DFT results

Compound	Space group	System	Method	Result
InGa5Te6	Cm	two-dimensional structure, 2L	HSE06@PBE	VBM depth below vacuum 5.25 eV
(010)-oriented HfSn3O8 surface	Cmmm	10.3-Å-thick slab	DFT (PBE)	average nearest-neighbor distance ⟨d_NN⟩ 2.038 Å; z_max − z_min of the slab's atomic positions 9.568 Å; shortest interatomic distance 1.964 Å
InGaAlBP4	Cm	-	hybrid DFT (HSE06)	calculated electronic band gap 1.24 eV
1T-hafnium disulfide	P-3m1	two-dimensional structure, 1 ML	optB88-vdW	E_vac − E_CBM 5.35 eV